Calculated properties

Q: What does r2SCAN on r2SCAN+rVV10 geometries give for a surface Ru atom (bonded to 2 H and 9 Ru; level with the adsorbate-free surface's top heavy atom; one of 3 alike) beside reacted HfCp(NMe2)3 (turned into C11H24HfN3 (with H from the slab, with no bond to the surface)) on Ru(0001) with one fcc-bound H atom per top-layer Ru atom (θ = 0.99 nm⁻²) (remark: other products may be lower)?
A: The Bader charge on Ru in the ground state is 0.08 e and the Bader charge of Ru with the core hole (hole charge included) is -0.22 e.

Q: What does r2SCAN+rVV10 give for ZrCp(NMe2)3 adsorbed on Si(100)-(2×1), with one H on each dimer atom (undissociated, 0.85 molecules/nm²)?
A: The surface deformation energy is 0.01 eV, the E_def(adsorbate) is 0.02 eV, the adsorbate-surface interaction energy E_int at the adsorbed geometry is -0.68 eV and the change in nonlocal dispersion energy on adsorption is -0.54 eV.